DFT results

Task: estimate the ωB97M-V//ωB97X-D3(BJ) result for the gas-phase reaction WOF₄ + (CH₃)₃CNH₂ → WO((CH₃)₃CNH)F₃ + HF.
Answer: κ_Eck at 100 °C for the highest-lying TS 1, κ_Eck at 200 °C for the highest-lying TS 1, κ_Eck at 300 °C for the highest-lying TS 1 and κ_Eck at 400 °C for the highest-lying TS 1